Within r2SCAN+rVV10, the reaction HfCp(NMe2)3 → C11H22HfN3* + H* (by C-H scission; HfCp(NMe2)3 = (cyclopentadienyl)tris(dimethylamido)hafnium) at a full inhibitor layer of aniline (bound by aniline → C6H6N* + ½ H2; 1.9 per nm²) on bare Ru(0001) (1.57 nm² cell) is found to have a length of the reacting C–H bond in the transition-state structure of 1.47 Å, a length of the reacting H–Ru bond in the transition-state structure of 1.64 Å and a length of the reacting C–Ru bond in the transition-state structure of 2.11 Å.